First-principles data

Crystal	Case	Method	Remark	Result
gallium zinc oxide (amorphous, 1 Ga per 1 Zn)	O atom (neighbours Ga at 1.88 Å (which has 4 O), Ga at 1.91 Å (4 O), Zn at 1.91 Å (3 O); 2.35 Å from the defect) at an O vacancy (charge +2; the missing O was bonded to 1 Ga and 3 Zn; nearest metals Ga at 2.1 Å, Zn at 2.2 Å, Zn at 2.3 Å, Zn at 2.4 Å and Zn at 3.7 Å)	HSE06 on r2SCAN geometries	such values missed their lab check; a learned potential made the glass	¹⁷O quadrupole coupling C_Q (eQV_zz/h) 6.48 MHz; asymmetry parameter η of the electric field gradient tensor 0.69
indium gallium oxide (amorphous, 1 In per 2 Ga)	O atom (bonded to 2 In and 1 Ga; 3.76 Å from the defect) (the higher in coupling of 2 such) at interstitial H (charge +1; as a hydroxyl; nearest metals Ga at 2.2 Å, Ga at 2.4 Å, Ga at 2.5 Å, In at 2.9 Å and Ga at 3.3 Å)	HSE06 on r2SCAN geometries	such values missed their lab check; a learned potential made the glass	¹⁷O quadrupole coupling C_Q (eQV_zz/h) 6.18 MHz
amorphous In-Ga-Zn oxide (In:Ga:Zn = 1:3:2)	O atom (bonded to 2 In, 1 Ga and 1 Zn; to 2 In and 1 Ga without the defect; 3.34 Å from the defect) at an O vacancy (charge 0; the missing O was bonded to 1 In and 2 Ga; nearest metals Ga at 1.6 Å, Ga at 1.8 Å, In at 2.5 Å, Ga at 3.0 Å and Zn at 3.2 Å)	r2SCAN	such values missed their lab check; a learned potential made the glass	¹⁷O quadrupole coupling C_Q (eQV_zz/h) 3.87 MHz; asymmetry parameter η of the electric field gradient tensor 0.40
amorphous In-Ga-Zn oxide (In:Ga:Zn = 3:2:1)	O atom (bonded to 1 In and 2 Ga at 1.83 to 2.09 Å), defect-free, quenched sample 3	r2SCAN with semicore states	such values missed their lab check; a learned potential made the glass	¹⁷O quadrupole coupling C_Q (eQV_zz/h) 4.41 MHz
amorphous In-Ga-Zn oxide (In:Ga:Zn = 2:1:3)	O atom (neighbours Zn at 1.96 Å (which has 4 O), Ga at 1.99 Å (5 O), Zn at 2.03 Å (4 O), Zn at 2.06 Å (4 O); 3.7 Å from the defect) at interstitial H (charge -1; as H on metal; nearest metals Zn at 1.7 Å, Zn at 1.7 Å, Zn at 2.6 Å, Zn at 2.7 Å and Zn at 3.0 Å)	r2SCAN	such values missed their lab check; a learned potential made the glass; usually not the lowest form at this charge; includes a lasting rearrangement of the glass	¹⁷O quadrupole coupling C_Q (eQV_zz/h) 2.46 MHz; asymmetry parameter η of the electric field gradient tensor 0.22
indium gallium oxide (amorphous, 1 In per 5 Ga)	O atom (bonded to 3 Ga; 3.87 Å from the defect) at interstitial H (charge -1; as a hydroxyl; nearest metals Ga at 2.3 Å, Ga at 2.7 Å, Ga at 2.7 Å, Ga at 2.7 Å and In at 2.8 Å)	r2SCAN	such values missed their lab check; a learned potential made the glass; metals trap two of the electrons, and in HSE06 such forms are almost never as stable as charge +1; includes a lasting rearrangement of the glass; the sign means little, as η is near 1	¹⁷O quadrupole coupling C_Q (eQV_zz/h) 3.76 MHz; asymmetry parameter η of the electric field gradient tensor 0.97
indium gallium oxide (amorphous, 3 In per 1 Ga)	O atom (bonded to 2 In and 1 Ga; 3.39 Å from the defect) at interstitial H (charge -1; as H on metal; nearest metals Ga at 1.6 Å, Ga at 2.9 Å, In at 2.9 Å, In at 3.0 Å and Ga at 3.2 Å)	HSE06 on r2SCAN geometries	such values missed their lab check; a learned potential made the glass; usually not the lowest form at this charge	¹⁷O quadrupole coupling C_Q (eQV_zz/h) 4.31 MHz
a-InGaZnO4 (cooling rate 3 K/ps)	O atom (bonded to 3 In and 1 Ga; 2.87 Å from the defect) at an O vacancy (charge 0; the missing O was bonded to 1 In, 1 Ga and 1 Zn; nearest metals Zn at 1.5 Å, In at 1.6 Å, Ga at 2.6 Å, Ga at 3.3 Å and In at 3.7 Å)	r2SCAN	such values missed their lab check; a learned potential made the glass	¹⁷O quadrupole coupling C_Q (eQV_zz/h) 1.61 MHz; asymmetry parameter η of the electric field gradient tensor 0.89
gallium zinc oxide (amorphous, 2 Ga per 1 Zn)	O atom (bonded to 2 Ga and 2 Zn at 1.87 to 2.37 Å), melt-quench model no. 8, without defects	LAK on r2SCAN geometries	such values missed their lab check; a learned potential made the glass	¹⁷O quadrupole coupling C_Q (eQV_zz/h) 3.74 MHz
indium zinc oxide (amorphous, 1 In per 5 Zn)	O atom (bonded to 3 Zn; to 4 Zn without the defect; 2.48 Å from the defect) at interstitial H (charge +1; as a hydroxyl; nearest metals Zn at 2.2 Å, Zn at 2.3 Å, Zn at 2.5 Å, Zn at 2.8 Å and Zn at 2.9 Å)	r2SCAN	such values missed their lab check; a learned potential made the glass	¹⁷O quadrupole coupling C_Q (eQV_zz/h) 4.05 MHz; asymmetry parameter η of the electric field gradient tensor 0.67
amorphous In-Ga-Zn oxide (In:Ga:Zn = 5:1:6)	O atom (bonded to 1 In, 1 Ga and 2 Zn; 3.52 Å from the defect) at an O vacancy holding two H (charge +2; as one H on metal and a hydroxyl; the missing O was bonded to 4 Zn; nearest metals Zn at 1.9 Å, Zn at 1.9 Å, Zn at 2.0 Å, Zn at 2.0 Å and Ga at 3.6 Å)	LAK on r2SCAN geometries	such values missed their lab check; a learned potential made the glass	¹⁷O quadrupole coupling C_Q (eQV_zz/h) 2.68 MHz
a-InGaZnO (In:Ga:Zn = 1:1:2)	O atom (bonded to 1 In, 1 Ga and 2 Zn; 2.67 Å from the defect) at interstitial H (charge -1; as H on metal; nearest metals Zn at 1.6 Å, Zn at 1.9 Å, Ga at 2.5 Å, Zn at 2.6 Å and Ga at 3.0 Å)	r2SCAN	such values missed their lab check; a learned potential made the glass; usually not the lowest form at this charge; the sign means little, as η is near 1	¹⁷O quadrupole coupling C_Q (eQV_zz/h) -3.28 MHz; asymmetry parameter η of the electric field gradient tensor 0.93
indium gallium oxide (amorphous, 2 In per 1 Ga)	O atom (bonded to 2 In and 1 Ga; to 3 In and 1 Ga without the defect; 3.60 Å from the defect) at interstitial H (charge -1; as a hydroxyl; nearest metals In at 2.5 Å, Ga at 2.6 Å, In at 2.6 Å, In at 2.7 Å and In at 3.3 Å)	r2SCAN	such values missed their lab check; a learned potential made the glass; metals trap two of the electrons, and in HSE06 such forms are almost never as stable as charge +1	¹⁷O quadrupole coupling C_Q (eQV_zz/h) 4.31 MHz; asymmetry parameter η of the electric field gradient tensor 0.74
amorphous In-Ga-Zn oxide (In:Ga:Zn = 1:4:1)	O atom (bonded to 3 Ga; 2.28 Å from the defect) at an O vacancy holding two H (charge +2; as one H on metal and a hydroxyl; the missing O was bonded to 1 In, 1 Ga and 1 Zn; nearest metals Ga at 2.1 Å, Zn at 2.2 Å, In at 2.7 Å, Ga at 2.8 Å and Zn at 3.1 Å)	LAK on r2SCAN geometries	such values missed their lab check; a learned potential made the glass	¹⁷O quadrupole coupling C_Q (eQV_zz/h) 5.51 MHz
indium zinc oxide (amorphous, 1 In per 2 Zn)	O atom (bonded to 1 In and 3 Zn; 2.88 Å from the defect) at an O vacancy holding one H (charge -1; as H on metal; the missing O was bonded to 4 Zn; nearest metals Zn at 1.7 Å, Zn at 1.8 Å, Zn at 2.3 Å, Zn at 3.2 Å and Zn at 3.4 Å)	HSE06 on r2SCAN geometries	such values missed their lab check; a learned potential made the glass; it may ionize in a larger cell; metals trap two of the electrons, and in HSE06 such forms are almost never as stable as charge +1; includes a lasting rearrangement of the glass	¹⁷O quadrupole coupling C_Q (eQV_zz/h) -2.81 MHz
amorphous In-Ga-Zn oxide (In:Ga:Zn = 10:1:1)	O atom (bonded to 3 In and 1 Ga at 1.89 to 2.51 Å), defect-free, quenched sample 5	r2SCAN with semicore states	such values missed their lab check; a learned potential made the glass	¹⁷O quadrupole coupling C_Q (eQV_zz/h) -1.39 MHz